First-principles data

Compound	Space group	Theory	Result
tetragonal CoFeSrSi2	No. 119	PET-OMat-S (machine-learned potential)	shear modulus (Hill average) 61.71 GPa; Young's modulus (Hill average) 144.3 GPa; elastic constant C11 199.4 GPa; elastic constant C12 45.55 GPa; elastic constant C13 38.95 GPa; elastic constant C33 77.31 GPa
beta-rubidium silanide	-	PET-OMAD-S (machine-learned potential)	shear modulus (Hill average) 7.32 GPa; Young's modulus (Hill average) 18.06 GPa; Poisson's ratio (Hill average) 0.234; longitudinal speed of sound in a polycrystal 3.039 km/s; transverse speed of sound in a polycrystal 1.791 km/s; elastic Debye temperature 229.9 K